Calculated properties

1. pyrite-type MgTe2 (Pa-3), (302) surface: r2SCAN+rVV10 surface energy σ 0.55 J/m^2
2. La3AlO (2 2 1) surface (Pm-3m): DFT-r2SCAN surface energy σ 1.07 J/m^2
3. AgPtO2 (P2/m), (10-1) surface: DFT-r2SCAN (remark: perhaps lowered by a distortion) surface energy σ 0.68 J/m^2
4. Ti6VIr5 (Cmmm), (132) surface: DFT-r2SCAN surface energy σ 2.15 J/m^2
5. dizirconium silicide (3 1 2) surface (I4/mcm): DFT-r2SCAN surface energy σ 2.13 J/m^2
6. La2CuInS5 (1 0 1) surface (Pnma): DFT-r2SCAN surface energy σ 0.72 J/m^2
7. Zr3O3N2 (0 2 3) surface (Cmcm): DFT-r2SCAN surface energy σ 1.18 J/m^2
8. ErFe2Al (P63/mmc), (11-24) surface: DFT-r2SCAN surface energy σ 1.72 J/m^2
9. LiNbN2 (0 1 0) surface (Pnma): DFT-r2SCAN surface energy σ 0.73 J/m^2
10. ZnBe2Se3 (3 1 0) surface (Cmc21): r2SCAN+rVV10 surface energy σ 0.60 J/m^2
11. Sc3SiS2 (1 0 5) surface (Immm): DFT-PBEsol surface energy σ 0.93 J/m^2
12. BaSrLuBiO6 (F-43m), (210) surface: DFT-r2SCAN (remark: may be polar) surface energy σ 1.27 J/m^2
13. cubic perovskite KPaO3 (1 0 0) surface: DFT-r2SCAN surface energy σ 0.91 J/m^2
14. Ba3ThSe7 (Imm2), (101) surface: r2SCAN+rVV10 (remark: may be polar) surface energy σ 0.63 J/m^2
15. orthorhombic lanthanum indium oxide (1 2 0) surface: DFT-r2SCAN surface energy σ 1.31 J/m^2
16. gallium(III) antimonide (1 1 0) surface: DFT-r2SCAN surface energy σ 0.57 J/m^2